Simulation summary

With PBE, we obtain for Ni₂IrCoTi₄Si₄ in Pm a V/N of 14 Å³/atom.